| Compound | Symmetry | Case | experimental value | Functional | Remark | Result |
|---|---|---|---|---|---|---|
| In2AlSb3 | I-4m2 | - | - | DFT-LDA | - | bulk modulus 50 GPa |
| corundum vanadium sesquioxide | R-3c | at the lattice parameters of Cr2O3 | - | DFT (PBEsol) | - | mean NN distance 1.934 Å; ⟨dNN⟩ (V site, 6-fold coordination) 1.975 Å |
| Co2Ge (dicobalt germanide) | Pnma | - | - | PET-OMat-S (machine-learned potential) | - | volume 11.6 Å3/atom |
| WNiCuAl | P4mm | - | - | DFT (PBE) | - | E_f -0.12 eV atom⁻¹ |
| CoCu3 | Cmmm | (001) plane strained biaxially by -1.5% | - | DFT (PBEsol) | - | distance from Cu to its farthest first-shell neighbor 2.490 Å; ε⊥ (normal to the (001) plane) 1.143 % |
| L12 Ni3Fe | Pm-3m | - | a = 3.552 Å (ordered Cu3Au type) | DFT (PBEsol) | - | a-axis length 3.487 Å; crystallographic density Dx 9.080 g/cm^3; mean NN distance 2.466 Å |
| Mo4GaTe8 | F-43m | - | - | PET-OMat-S (machine-learned potential) | without LO-TO splitting | maximum zone-center phonon frequency (no LO-TO splitting) 269 cm^-1 |
| SnSi9 | I-4m2 | +1% [001] uniaxial strain | - | PBE0 | - | calculated bandgap energy 1.54 eV |
| BiVSe4 | Cmcm | - | - | r2SCAN meta-GGA | - | volume 31.3 Å3/atom |
| Au3Cu3Sn2 | Amm2 | - | - | DFT (PBEsol) | - | volume 16.5 Å3/atom |
| Rb4PBr | P-6m2 | - | - | r2SCAN meta-GGA | doubtful: it includes the strain energy of another functional's geometry | E_f -0.82 eV atom⁻¹ |
| CdHg4ZnS6 | Cm | - | - | Stillinger-Weber (force field) | - | polycrystalline shear modulus in the Voigt-Reuss-Hill approximation 26.17 GPa; E_VRH 69.50 GPa; polycrystalline Poisson's ratio ν (Hill average) 0.328; longitudinal sound velocity vl (polycrystalline) 3.900 km/s; polycrystalline shear wave velocity 1.973 km/s; Debye temperature from elastic constants 227.9 K |
| antiperovskite Sc3InN | - | (001) plane strained biaxially by +1% | - | DFT (PBEsol) | - | density of states within about 0.2 eV of the Fermi energy 0.472 states/eV per atom; strain energy per atom 2.619 meV atom⁻¹; average in-plane stress (tensile positive) 2.495 GPa |
| BaMgC2O6 | R-3m | (10-10) plane strained biaxially by +0.75% | - | HSE06@PBE | - | calculated bandgap energy 6.16 eV |
| Hf2ZrTiO8 | P2 | - | - | MACE-MPA-0 (machine-learned potential) | - | E_f -3.53 eV atom⁻¹ |
| double perovskite barium yttrium tantalate | Fm-3m | - | static permittivity = 37.3 (ceramic, microwave frequency) | DFT (PBE) | - | static εr 61.0 |
| Ba4PdO6 | R-3c | - | - | LAK | - | volume 18.1 Å3/atom |
| Sb3GaPAs3 | Pmm2 | - | - | r2SCAN meta-GGA | doubtful: it includes the strain energy of another functional's geometry | E_f 0.02 eV atom⁻¹ |
| CoPtCu6 | P-6m2 | - | - | DFT (PBEsol) | - | E_f 0.05 eV atom⁻¹ |
| PbHfCSn | R3m | - | - | rev-vdW-DF2 | - | calculated bandgap energy 0.00 eV |
| HgCdSe2 | P3m1 | - | - | PET-OMat-S (machine-learned potential) | - | stiffness matrix element C44 12.95 GPa; polycrystalline Poisson's ratio ν (Hill average) 0.343; longitudinal sound velocity vl (polycrystalline) 3.102 km/s; polycrystalline shear wave velocity 1.517 km/s; Debye temperature from elastic constants 162.6 K |
| Mo2S3Se | - | sheet, +0.75% uniaxial strain along a shortest lattice vector | - | HSE06@PBE | doubtful | conduction band minimum below the vacuum level 3.62 eV |
| CrNbN2 | Fd-3m | - | - | PET-OMat-S (machine-learned potential) | - | E_f -0.69 eV atom⁻¹ |
| ScCu3In2O6 | C2/m | (001) biaxial strain, ε∥ = +1.6%, ε⊥ = 0 | - | DFT (PBEsol) | - | average in-plane stress (tensile positive) 3.850 GPa |
| GaAlNAs | P3m1 | - | - | PET-OMat-S (machine-learned potential) | without LO-TO splitting | maximum zone-center phonon frequency (no LO-TO splitting) 640 cm^-1 |
| HfZrO4 (HZO) | P-4m2 | -1.6% [110] uniaxial strain | Hf0.5Zr0.5O2 (alloy): static permittivity = 61 (10 nm film, 1 kHz, zero bias, oxygen-deficient (0.1 s ozone dose), mixed orthorhombic/tetragonal, small-signal capacitance) | DFT (PBE) | - | static εr 91.1 |
| Al2NP | P3m1 | -2.4% [1-100] uniaxial strain | - | DFT (PBE) | - | a-axis length 3.432 Å; cell parameter along the c axis 5.822 Å; crystallographic density Dx 2.724 g/cm^3; mean NN distance 2.025 Å; shortest P–X distance (X in the first shell) 2.255 Å; distance from P to its farthest first-shell neighbor 2.375 Å |
| zinc blende SiGe | F-43m | - | - | r2SCAN meta-GGA | - | bulk modulus 85 GPa |
| Cu3SbP2Cl2 | Fmm2 | - | - | DFT (PBE) | doubtful: the gap is so narrow that the bands may be crossed or inverted | calculated bandgap energy 0.02 eV |
| RuVO4 | P21/c | - | - | DFT (PBE) | doubtful: it includes the strain energy of another functional's geometry | E_f -1.59 eV atom⁻¹ |
| CuFe | P-6m2 | (10-10) plane strained biaxially by -1% | - | EAM (force field) | - | volume 11.8 Å3/atom |
| Fe5Ni | Cmmm | (001) plane strained biaxially by +1.5% | - | PET-OMat-S (machine-learned potential) | - | strain energy per atom 4.553 meV atom⁻¹; average in-plane stress (tensile positive) 4.094 GPa |